DFT results

Crystal  System  Functional  Density of states within about 0.2 eV of the Fermi level [states/eV per atom]
CuAl  (110) thin film, approximately 10 Å thick  GGA-PBEsol  0.328